DFT results

formula & space group & case & theory & result \\
\hline
NbPt₂S₂Se₄ & P3m1 & - & revTPSS & mean density of states in a window of roughly ±0.2 eV centred on E_F 0.345 states/eV per atom \\
scandium(III) sulfide & C2/m & -2.25% uniaxial strain along [010], other dimensions held & r2SCAN meta-GGA & static ε_r 18 \\